DFT results

1. L10 PdCd(110) surface: DFT-r2SCAN E_vac − EF 4.20 eV
2. TiCr2AlC2(10-14) surface (space group P63/mmc): DFT-r2SCAN E_vac − EF 4.45 eV
3. Zr5Sn3Se(11-22) surface (space group P63/mcm): DFT-r2SCAN E_vac − EF 3.96 eV
4. alpha-Hf(10-11) surface: DFT-r2SCAN E_vac − EF 3.96 eV; vs measured: Hf (P63/mmc): work function 3.53 eV (thermionic)
5. Mg5Au4Ge (space group C2/m), (010) surface: DFT-r2SCAN E_vac − EF 4.04 eV
6. Ru5Si3(041) surface (space group Pbam): DFT-r2SCAN E_vac − EF 4.83 eV
7. MnGaGe(100) surface (space group P4/nmm): DFT-r2SCAN E_vac − EF 4.21 eV
8. HfRh3B (space group Pm-3m), (111) surface: DFT-r2SCAN E_vac − EF 5.04 eV
9. Cr3Si4(112) surface (space group I4/mmm), non-spin-polarized: DFT-r2SCAN E_vac − EF 4.23 eV
10. Gd2Pt(011) surface (space group Pnma): DFT-r2SCAN E_vac − EF 2.86 eV
11. TiGeSi(11-1) surface (space group C2/c): DFT (LDA) E_vac − EF 4.61 eV
12. Pd4Cu(105) surface (space group I4/mmm): DFT-r2SCAN E_vac − EF 5.13 eV
13. Pd13Se2 (space group P-1), (11-2) surface: DFT-r2SCAN E_vac − EF 5.13 eV
14. Zr13Zn2 (space group P-1), (1-21) surface: DFT-r2SCAN E_vac − EF 4.05 eV
15. CsMnP(001) surface (space group P4/nmm): r²SCAN+rVV10 E_vac − EF 1.72 eV
16. Hf6PtSn2(10-10) surface (space group P-62m): DFT-r2SCAN E_vac − EF 4.19 eV